Cr2Pd3Pt3 [Fmmm] (spins ferromagnetic) was studied in PBEsol, where its volume equals 14 Å³/atom.
Within MACE-MPA-0 (machine-learned potential), AgBi₃O₆ [P2/m] is found to have a volume of 16 Å³/atom.
Within PBEsol, SrLuAgSSe2 [Cmcm] is found to have a volume of 23 Å³/atom.
W3Ga [Pm-3n] was studied in PBEsol, where its volume equals 15 Å³/atom.
VCu₅ [Cmmm] was studied in N12, where its volume equals 12 Å³/atom.
Within MACE-MPA-0 (machine-learned potential), AuGa3As2Se2 [P-4m2] is found to have a volume of 25 Å³/atom.
Within SevenNet-0+D3(BJ) (machine-learned potential), Ba₃Pb₂Nb₄O₁₅ [P3m1] is found to have a volume of 14 Å³/atom.
Pd₂TeSeO₆ [Cm] (uniaxially strained by -1% along [010]) was studied in rVV10, where its volume equals 15 Å³/atom.
Within PBEsol, HfFe₄Zr [F4̄3m] is found to have a volume of 14 Å³/atom.
Within MACE-MPA-0 (machine-learned potential), Rh₂Pd₂SbAs [P4mm] (uniaxially strained by +1% along [110]) is found to have a volume of 17 Å³/atom.
Within PBEsol, NiAlAsSe [R3m] is found to have a volume of 20 Å³/atom.
Within PET-OMat-S (machine-learned potential), CoNi₃ [I4/mmm] is found to have a volume of 11 Å³/atom.